Cr3Si-type Mo3Si, substitutional Nb impurity at the Si site, 1-in-8 replacement; PET-MAD-S 1.6 (machine-learned potential); substitution energy 1.9 eV
BaMgSnAs2 [Cmc21], (100) surface, 9.1 Å film; r²SCAN (remark: doubtful: it includes the strain energy of another functional's geometry); surface energy 0.6 J m⁻²
Sc2PBi [R-3m], substitutional Zr impurity at the Sc site, 1-in-14 replacement; r²SCAN; substitution energy 0.5 eV
V2Pd [P4/nmm], neutral N interstitial, cell size N_atoms = 24; rev-vdW-DF2; density of states within about 0.4 eV of the Fermi energy 0.878 states/eV per atom
Co2Pt2Ni3 [C2/m]; BEEF-vdW; calculated band-gap energy 0.0 eV
RbMgIrCl6 (11-20) surface [P312], 12.5 Å thick; TASK; valence band maximum below the vacuum level 6.5 eV
YS2 [C2/m]; HISS+SOC; electron band mass 0.44 mₑ
SrMgAu2Ga2 (10-10) surface [P-3m1], 7.7 Å thick; r²SCAN; average nearest-neighbor distance 2.695 angstrom; slab thickness between the outermost nuclei 6.343 angstrom; minimum atomic pair distance r_min 2.495 angstrom